First-principles data

1. Pnma NiSi(001) on Pm-3m CoGa(110): r²SCAN+rVV10 interfacial work of separation 3.01 J/m^2, minimum interfacial distance 2.26 angstrom, Φ(NiSi) − Φ(CoGa) -0.44 eV
2. LaOF (001)/Pt (100) stack: r²SCAN+rVV10 (remark: this method missed its lab check) total (electronic + ionic) dielectric constant of the film's bulk phase along the interface normal 10.7, bulk electronic dielectric constant of the film material normal to the interface 3.15
3. 4H-SiC(0001) substrate with an Mo(110) contact and interstitial fluorine at their interface, 1.22×10¹⁴ per cm²: r2SCAN (remark: another sort of site lies lower; the contact is strongly strained; a lone dopant may differ; an idealized interface; this method failed its lab check on Si and Ge) interstitial impurity energy in bulk 4H-SiC relative to the main interface site 4.32 eV, E(interstitial at interface) − E(main interface site) 0.00 eV, energy of the interstitial configuration in the interior of molybdenum, measured from the primary interface site 4.23 eV, relative energy E_rel on an interior Mo lattice site (main interface site taken as zero) 3.78 eV
4. Si–amorphous GeN0.19O1.71 interface: dielectric-dependent PBE0 (remark: a learned potential made the glass; this method failed its lab check) theoretical energy gap of the insulator 5.839 eV
5. 4H-SiC–amorphous Ge0.8Al0.2O1.9 interface: r2SCAN (remark: a learned potential made the glass) density of the insulating layer 3.437 g/cc, ε_inf (insulator) 2.549
6. P-4m2 AlInP2(100) [zincblende (110)] on F-43m CdS(110): r²SCAN+rVV10 with HSE06 band edges (remark: not checked against measurements) E_v(AlInP2) - E_v(CdS) 0.81 eV, E_c(AlInP2) - E_c(CdS) 0.88 eV
7. P-3m1 SrMg2As2(10-11) on Pmc21 InGaN2(110) [wurtzite (10-10)]: r²SCAN+rVV10 interfacial work of separation 1.33 J/m^2, minimum interfacial distance 2.04 angstrom, interface dipole -1.13 eV
8. monolayer MoSSe (Se side down) contacted by PdBi2: r²SCAN+rVV10 unrelaxed interfacial cleavage energy 0.346 J/m^2, monolayer–substrate separation 3.55 angstrom, contact work function 3.813 eV, vacuum level change (sheet-covered minus bare surface) 1.068 eV
9. Ga on Ge(110): r2SCAN interface energy E_int 0.57 J/m^2
10. WSi2 (101)/Y2GeO5 (20-1) stack: r²SCAN+rVV10 (remark: this method failed a lab check: work of separation) interfacial work of separation 1.14 J/m^2
11. GaN–amorphous Si0.3Hf0.7O2 interface: dielectric-dependent PBE0 (remark: a learned potential made the glass) theoretical energy gap of the insulator 6.902 eV
12. bilayer with W0.25Mo0.75Se2 on top of MoSeTe: r²SCAN+rVV10 with HSE06 band edges (remark: this method failed a lab check: barrier for holes) E_v(MoSeTe) - E_v(W0.25Mo0.75Se2) 0.476 eV
13. LaCuOS (001) grown on BaHBr (001): r²SCAN+rVV10 with HSE06 band edges E_v(LaCuOS) - E_v(BaHBr) 1.61 eV, E_c(LaCuOS) - E_c(BaHBr) 0.38 eV
14. Y2C3 (110)/Mg3P2 (110) stack: r²SCAN+rVV10 (remark: this method failed a lab check: work of separation) interfacial work of separation 1.64 J/m^2
15. AlGaN2 (0001) with a ScAg overlayer: r2SCAN interface energy E_int -0.76 J/m^2
16. GaN–amorphous Si2Y2O7 interface: r²SCAN with hybrid band edges (remark: a learned potential made the glass) ΔE_v (barrier for holes) 1.526 eV